triclinic Cu2C3S3 [P-1], Ge_C (site 3 of 3), 1 out of 12 / r²SCAN (remark: doubtful: the average over energy may be far from the value at the Fermi level itself, and can even change the other way) / DOS within ~0.4 eV of EF: 0.217 states/eV per atom
TaW2Mo [P4mm], neutral Ta-on-W antisite (8-fold site), 32-atom cell / MS0 / DOS within ~0.4 eV of EF: 0.442 states/eV per atom
orthorhombic MgZrRh [Pnma] / HSE / DOS within ~0.4 eV of EF: 0.492 states/eV per atom
orthorhombic V5Ru6Si [Cmmm] / HSE / DOS within ~0.4 eV of EF: 0.734 states/eV per atom
Mg5Sc6Al [Cmmm] / HSE / DOS within ~0.4 eV of EF: 0.702 states/eV per atom
WCo2Ga [P4/mmm], neutral Co-on-W antisite, 32-atom cell / SOGGA11 / DOS within ~0.4 eV of EF: 0.759 states/eV per atom
cubic RhPdNiAl [F-43m], neutral Ni_Pd, 32-atom host supercell / r²SCAN / DOS within ~0.4 eV of EF: 0.719 states/eV per atom / spin polarization near EF: -61.63 % / net magnetic moment of the simulation cell (spin only): 8.357 μB / largest local magnetic moment (spin contribution): 0.917 μB
trigonal Pt2NiCuAl6 [P3m1] / HLE17 / DOS within ~0.4 eV of EF: 0.213 states/eV per atom
cubic MgPtTe [F-43m] / r²SCAN / DOS within ~0.4 eV of EF: 0.146 states/eV per atom
LaAu2Ge2 [I4/mmm], Cd substituting for Au, 1 in 10 / vdW-DF2 / DOS within ~0.4 eV of EF: 0.311 states/eV per atom
hexagonal Pt2Sn3 [P6_3/mmc], Ag_Sn (10-fold site), doped with 16.7% silver / GGA-PBEsol / DOS within ~0.4 eV of EF: 0.346 states/eV per atom
HfWC [P31m], Nb substituting for W, 16.7% Nb / DFT-LDA / DOS within ~0.4 eV of EF: 0.529 states/eV per atom
TiTaAl4 [I-4m2] / HSE / DOS within ~0.4 eV of EF: 0.383 states/eV per atom
tetragonal ScAl2Si [P4/mmm], Sn_Al, 1 out of 16 / HSE / DOS within ~0.4 eV of EF: 0.330 states/eV per atom
Ba3MgO [Pm-3m], Zn substituting for Mg, 1 in 8 / vdW-DF3-opt1 / DOS within ~0.4 eV of EF: 0.948 states/eV per atom
La2Ni2GeAs [P-6m2], Ca substituting for La, 1 in 8 / GGA-PBEsol / DOS within ~0.4 eV of EF: 0.716 states/eV per atom